Decohesion at a (10$\bar{1}$0) layer of oxygen atoms substituting for nitrogen in hexagonal TaN (P$\bar{6}$m2) (WC-type, 1/4 O per primitive surface cell (2.95 per nm²), neutral, cleavage plane between layers spaced 1.70 Å, one side N-terminated, the other Ta-terminated) was studied in PBEsol on rescaled r²SCAN geometries (remark: not checked against measurements; may be of another magnetic state), where its change in rigid work of separation per O atom relative to the pure crystal equals -2.82 eV, its maximum traction under rigid separation (estimated at the r2SCAN peak-traction opening) equals 57.2 GPa and its estimated change in peak cohesive stress (σ$_{max}$ − σ$_{max}$,pure)/σ$_{max}$,pure at the r2SCAN peak-traction opening equals -9.1 %.